{"formula": "hydroxylated wurtzite ZnO(0001) (5.6 bridging OH/nm²)", "case": "In atom (in C2H6InO; bonded to O and C, and to 2 O of the surface) of the adsorbed product of the step O-InEt2* + H2O → O-InEt(OH)* + C2H6 (earlier: InEt3 binds at O-H and loses Et as C2H6), coverage 0.92 per nm²", "xc": "r2SCAN ΔSCF on r2SCAN+rVV10 geometries", "remark": "not checked against measurements; the slab has an unscreened polarization field; the product may have lower forms", "core-level In 3d5/2 binding-energy shift (relative to In bonded to 3 C in gaseous InEt3) [eV]": -2.38, "initial-state part of the In 3d5/2 shift (relative to In bonded to 3 C in gaseous InEt3) [eV]": -1.38, "final-state (screening) part of the In 3d5/2 shift (relative to In bonded to 3 C in gaseous InEt3) [eV]": -1.00}
{"formula": "OH-terminated bixbyite In₂O₃(111) with a bridging OH density of 3.4 nm⁻²", "case": "surface In atom (bonded to 5 O, and to N of the adsorbate; 1.3 Å below the adsorbate-free surface's top heavy atom) beside the adsorbed product of the step O-H* + SiH2(NEt2)2 → O-SiH2(NEt2)* + HNEt2, coverage 0.56 per nm²", "xc": "PBEsol ΔSCF on r2SCAN+rVV10 geometries", "remark": "its lab check passed, but had no case like this; the product may have lower forms", "In 3d5/2 chemical shift referenced to the substrate's own In 3d5/2 line [eV]": 0.18}
{"formula": "clean InAs(110) slab", "case": "In atom (in C2H6In; bonded to 2 C, and to As of the surface) of the adsorbed product of the step InMe3 → InMe2* + Me*, coverage 0.64 per nm²", "xc": "r2SCAN ΔSCF on r2SCAN+rVV10 geometries", "remark": "not checked against measurements; the product may have lower forms", "ΔCEBE(In 3d5/2) relative to In bonded to 3 C in gas-phase InMe3 [eV]": -0.86, "initial-state contribution to the In 3d5/2 core-level shift relative to In bonded to 3 C in gaseous InMe3 [eV]": 1.27, "ΔE_FS, final-state In 3d5/2 shift relative to In with 3 C neighbours in free In(CH3)3 [eV]": -2.13}
{"formula": "clean In₀.₅Ga₀.₅As(110) slab", "case": "surface In atom (bonded to 3 As, and to F of the adsorbate; 0.4 Å below the adsorbate-free surface's top heavy atom) beside reacted NF3 (split into F2N (on As) and F (on Ga and In)), coverage 0.69 per nm²", "xc": "HSE06 ΔSCF on r2SCAN+rVV10 geometries", "remark": "its lab check passed, but had no case like this; the alloy is an ordered stand-in; other products may be lower", "In 3d5/2 chemical shift referenced to the substrate's own In 3d5/2 line [eV]": 0.36}
{"formula": "Si(100)-2×1 surface saturated with H–Si–Si–OH dimers, all oriented the same way within a row", "case": "In atom (bonded to 3 Cl, and to O of the surface) of intact adsorbed InCl3, coverage 0.85 per nm²", "xc": "r2SCAN ΔSCF on r2SCAN+rVV10 geometries", "remark": "not checked against measurements; the surface is metastable, as it has a lower form; less sure, as electrons probably drifted into a level that the hole pulls down", "In 3d5/2 core-level shift with respect to In bound to 3 Cl atoms in gaseous InCl₃ [eV]": -2.85, "screening term in ΔE_B(In 3d5/2) relative to In bound to 3 Cl in InCl₃(g) [eV]": -1.50}
{"formula": "bare, distorted (100) surface of cubic TaN", "case": "In atom (in Cl2In; bonded to 2 Cl, and to Ta of the surface) of reacted InCl3 (split into Cl2In (on Ta) and Cl (on Ta)), coverage 0.65 per nm²", "xc": "r2SCAN ΔSCF on r2SCAN+rVV10 geometries", "remark": "not checked against measurements; the thin slab distorts; the surface is metastable, as it has a lower form; the slab is probably too thin, so it may be 0.4 eV off; other products may be lower", "work-function-corrected In 3d5/2 binding energy shift vs. In with 3 bonded Cl neighbours in InCl₃ vapour (Φ of the adsorbate-free surface added) [eV]": -5.72, "indium 3d5/2 chemical shift (initial-state part, relative to indium bonded to 3 Cl in InCl₃ vapour, after adding the work function of the surface without adsorbates) [eV]": -2.38, "final-state (FS) term of the In 3d5/2 CLS (ref. In bound to 3 Cl in InCl₃ gas, adsorbate-free surface WF added) [eV]": -3.34}